a CuInP2S6-type monolayer of CuInP2Se6, uniform polarization reversal at fixed lattice
functional: PBEsol
remark: not checked against measurements
switching barrier: 62.8 meV per 10-atom cell

reaction IrH(PF$_{3}$)$_{4}$(g) + e⁻ → Ir(PF$_{3}$)$_{4}$⁺(g) + H(g) + 2e⁻
functional: PBE0-D3(BJ)//ωB97X-D3(BJ)
remark: not checked against measurements
thermochemical threshold energy at 0 K: 10.50 eV

an isolated pair of neutral N and Mn atoms, lowest electronic state found
functional: scalar-relativistic r2SCAN
energy of the next electron configuration found above the lowest (1.3 Å apart): 0.24 eV
energy of the next electron configuration found above the lowest (1.4 Å apart): 0.17 eV

glassy SiO$_{2}$, one CH4 molecule, at one cell's bottleneck, in a ring of 7 Si and 7 O atoms, centred 2.02 Å from the nearest atom of the undisturbed glass, closest contact H to O 1.96 Å, at the transition state
functional: r2SCAN+rVV10
remark: a learned potential made the glass
harmonic wavenumber of the guest with the glass held still (13th highest mode): 280 cm-1
harmonic wavenumber of the guest with the glass held still (14th highest mode): 260 cm-1

Al(N(CH$_{3}$)$_{2}$)F on the Al/Ni-terminated NiAl(110) surface
functional: rev-vdW-DF2
remark: this method missed its lab check
formation energy (against Al(s), CH4(g), NH3(g), HF(g) and H2(g)): -1.51 eV

monoclinic (P21/c) ZrO2 with Ba on 6.25% of the cation sites and Mo on 6.25% of the cation sites, stress-free, one quasi-random Zr28Ba2Mo2O64 cell
functional: r2SCAN+rVV10
remark: not checked against measurements; the monoclinic phase is strongly distorted
Hill bulk modulus: 158 GPa
Hill shear modulus: 63 GPa

a free-standing (-111) film of 5 cation layers cut from monoclinic (P21/c) HfO2, with 1 × (O added as a peroxide) on each face per 44 Å² cell
functional: r2SCAN+rVV10
remark: not checked against measurements
spacing between cation layers 1 and 2 (counted from the surface, mean of both faces): 3.158 Å
spacing between cation layers 2 and 3 (counted from the surface, mean of both faces): 3.137 Å

V_O in a-In-Ga-Zn-O (In:Ga:Zn = 2:3:1), 174-atom sample no. 4, Fermi level at the conduction band minimum, against ½O2
functional: r2SCAN
remark: a learned potential made the glass; not checked against measurements; corrected for the glass's own relaxation
lowest formation energy plus long-range migration barrier (charge +2): 3.33 eV

(0001) surface of β-Si$_{3}$N$_{4}$ with NH$_{2}$ and NH coverages of 6.0 and 6.0 nm⁻², surface N atom (bonded to H and Si, and to Ta of the adsorbate; donating an H bond to N; 0.1 Å above the adsorbate-free surface's top heavy atom) beside the adsorbed product of the step N-H* + Ta(NMe2)5 → N-Ta(NMe2)4* + HNMe2, coverage 0.67 per nm²
functional: r2SCAN on r2SCAN+rVV10 geometries
remark: the product may have lower forms
Bader charge of N (ground state): -1.75 e
Bader charge of N (with the core hole, counting its charge): -1.46 e

interstitial H near the a-HfO$_{2}$/a-In$_{3}$GaZn$_{2}$O$_{8}$ interface, 0.6 Å into the amorphous HfO2 from interface 1, bonded to 1 O at charge +1, bonded to 2 Hf + 1 Zn at charge -1
functional: HSE06
remark: one site in one model; this method missed its lab check
effective correlation energy U (charge 0): -3.48 eV

Ir(CH$_{2}$CCH$_{2}$)(ads) → Ir(ads) + CH$_{2}$CCH$_{2}$(ads) on Ir(211)
functional: rev-vdW-DF2
remark: this method puts whole depositions too far uphill
reaction energy (each species adsorbed separately): 0.11 eV

Al$_{2}$O$_{3}$ (amorphous, 7.2 surface OH per nm²), S atom (in a molecule with no bond to the surface; bonded to 2 C) of intact adsorbed thiophene, coverage 0.90 per nm²
functional: r2SCAN ΔSCF on r2SCAN+rVV10 geometries
remark: not checked against measurements; one small patch, and a learned potential made the glass; the surface is metastable, as it has a lower form; a bond of the surface opens
core-level S 2p3/2 binding-energy shift (relative to S bonded to 2 C in gaseous thiophene): -0.70 eV
initial-state part of the S 2p3/2 shift (relative to S bonded to 2 C in gaseous thiophene): 0.17 eV
final-state (screening) part of the S 2p3/2 shift (relative to S bonded to 2 C in gaseous thiophene): -0.87 eV

wurtzite AlN with 4.17% Ti on the cation sublattice and 4.17% C on the anion sublattice, stress-free, one quasi-random Al46Ti2C2N46 cell
functional: HSE06
longitudinal sound speed along c at open circuit: 10.82 km/s

Si(001)-(2×1):Cl, reaction SiH4(g) + Cl* → SiH3* + HCl(g) (exchange with a surface group; the two bonds swap partners) at a surface Si atom, 2.36 nm² cell
functional: HSE06-D3(BJ)//r2SCAN+rVV10
remark: not checked against measurements; includes a rearrangement after desorption; other bonds change too
desorption energy of the gaseous product: -0.11 eV

the gas-phase reaction BH2I → BH + HI
functional: PBE0-D3(BJ)
remark: not checked against measurements
reaction enthalpy at 298 K: 436.7 kJ/mol
reaction entropy at 298 K and 1 bar: 124 J/(mol K)

hexagonal La2O3 [P-3m1], vacancy of O next to a vacancy of O, charge -3, spin 3/2, on the O site with 4 La at a mean 2.39 Å and the O site with 4 La at a mean 2.39 Å, about C2h symmetry, nucleus: O with 4 La at 2.34 to 2.44 Å, 4.65 Å from the atom with the most spin, mean of 4 alike
functional: HSE06
remark: the ground state is unsure; the sign means little, as η is near 1
quadrupole coupling eQVzz/h of ¹⁷O: -0.55 MHz
field-gradient asymmetry η: 1